r2SCAN+rVV10 gives the reaction Hf(NMe2)4 → C8H23HfN4* + H* (by C-H scission; Hf(NMe2)4 = tetrakis(dimethylamido)hafnium) at a full inhibitor layer of chlorotrimethylsilane (bound by SiMe3Cl → SiC3H8Cl* + ½ H2; 1.9 per nm²) on clean Ru(0001) (1.57 nm² cell) (remark: an unconfirmed saddle; other bonds change too; the inhibitors move aside, over an unknown barrier) a d(C–H) of the reacting pair at the TS of 1.50 Å, a d(H–Ru) of the reacting pair at the TS of 1.69 Å and a d(C–Ru) of the reacting pair at the TS of 2.29 Å. r2SCAN+rVV10 predicts that the reaction HfCp(NMe2)3 → C11H22HfN3* + H* (by C-H scission; HfCp(NMe2)3 = (cyclopentadienyl)tris(dimethylamido)hafnium) at a full inhibitor layer of butyl(dimethylamino)dimethylsilane (bound by SiMe2(nBu)(NMe2) → SiC8H20N* + ½ H2; 2.0 per nm²), less one molecule per cell, on bare W(110) (1.48 nm² cell) has a d(C–H) of the reacting pair at the TS of 1.54 Å, a d(H–W) of the reacting pair at the TS of 1.86 Å and a d(C–W) of the reacting pair at the TS of 3.51 Å.